* the reaction Mo((CH3)3CN)2(N(CH3)2)2* → Mo(CH3C(CH2)(CH3)N)((CH3)3CN)(N(CH3)2)2* + H* on Mo(321) precovered with 3.0 N(CH3)2 per nm², 1.67 nm² cell: RPBE//rev-vdW-DF2 (remark: the program warned about an electronic state; an adsorbed state may be short-lived; the reactant is unbound in this method, so this means little) activation barrier from the adsorbed reactant 5.98 eV
* the reaction SiH2Cl2* → SiHCl2* + H* on Si-terminated CoSi2(111) precovered with 5.4 Co per nm², 1.12 nm² cell: optB88-vdW//rev-vdW-DF2 (remark: the same calculation in rev-vdW-DF2 missed its lab check on clean surfaces' barriers; an adsorbed state may be short-lived; it may split as it lands; the top lies below the separated reactants or products) activation barrier from the adsorbed reactant -0.01 eV
* reaction Me-amd* → CH3NC(CH3)NCH2* + H* on Ru(10-15) precovered with 23.6 B per nm², 1.35 nm² cell, Me-amd: N,N'-dimethylacetamidinate: RPBE//rev-vdW-DF2 (remark: the surface itself rearranges; the layer rearranges into a higher form than its reference, and a lower one may exist; the barrier may be far too high, as the path may not begin at the reactant's lowest pose; the search may have missed a lower arrangement of the layer; the barrier may be too low, as DFT didn't follow the whole path) activation barrier from the adsorbed reactant 1.57 eV
* decomposition of Mo(CO)6* to Mo(CO)5* + CO* on t-MoSi2(112) with Si termination and a precoverage of 4.8 H/nm², 1.65 nm² cell: optB88-vdW//rev-vdW-DF2 (remark: the same calculation in rev-vdW-DF2 missed its lab check on clean surfaces' barriers) activation barrier from the adsorbed reactant 0.73 eV
* CH2* → CH* + H* on Si-terminated HfSi(210) (b < c < a): RPBE//rev-vdW-DF2 activation barrier from the adsorbed reactant 0.99 eV
* Al–ligand bond scission in Al(CH3CH(CH2)CH3)3* giving Al(CH3CH(CH2)CH3)2* + CH3CH(CH2)CH3* on the Al/Ru termination of RuAl(110): r²SCAN+rVV10//rev-vdW-DF2 (remark: the same calculation in rev-vdW-DF2 missed its lab check; the slab's lower magnetic state isn't used) activation barrier from the adsorbed reactant 0.23 eV, energy of the transition state relative to the gas-phase reactant -2.83 eV
* cleavage of one Al–CH3CH(CH2)CH3 bond in adsorbed Al(CH3CH(CH2)CH3)3 to give Al(CH3CH(CH2)CH3)2* + CH3CH(CH2)CH3* on the mixed-terminated (Al/Sc) Al3Sc(111) slab precovered by 6.9 Br atoms per nm², 2.03 nm² cell: r²SCAN+rVV10//rev-vdW-DF2 (remark: the same calculation in rev-vdW-DF2 missed its lab check on clean surfaces' barriers) activation barrier from the adsorbed reactant 1.28 eV, energy of the transition state relative to the gas-phase reactant 0.46 eV
* acac ligand transfer from adsorbed Rh(acac)2 to the Rh(100) surface leaving adsorbed Rh(acac), acac: acetylacetonate: rev-vdW-DF2 (remark: this method missed its lab check; DFT didn't follow the whole path) activation barrier from the adsorbed reactant 0.69 eV